We ran BLYP on Al4RhMg2Ge2 (C2/m) and found that its DOS near EF (about ±0.4 eV) is 0.256 states/eV per atom. When the point defect Cr_In (11-fold site) in In3Ni2 (P-3m1) (on 1 of 18 sublattice sites) is calculated with PBEsol, the DOS near EF (about ±0.4 eV) is 0.417 states/eV per atom, the spin polarisation near the Fermi level is 10.81 %, the total spin magnetic moment of the cell is 3.676 μ_B and the largest single-site spin moment (m_max) is 3.210 μ_B. When the point defect F_O (next to 2 Zr) in TaZr2Ba3O9 (P-3m1) (on 1 of 18 sublattice sites) is calculated with HSE06 (remark: doubtful: it includes the strain energy of another functional's geometry), the energy of substitution is 1.14 eV. We ran SevenNet-l3i5 (machine-learned potential) on the neutral point defect S_Ge in Y8Ge3PS4 (R-3m) (pure-element reservoirs, 32-atom supercell) and found that its E_form is -2.52 eV.